Simulation summary

[r2SCAN+rVV10] La₃Sc₂Se₇ (C2/m): absorption of a small sphere in water (400 to 700 nm) = 2.5 μm²/μm³, absorption of a small sphere in water (700 to 1350 nm) = 4.0 μm²/μm³
[r2SCAN meta-GGA] BaAgAu₂ (R3̄m): absorption of a small sphere in water (400 to 700 nm) = 24 μm²/μm³, absorption of a small sphere in water (700 to 1350 nm) = 5.4 μm²/μm³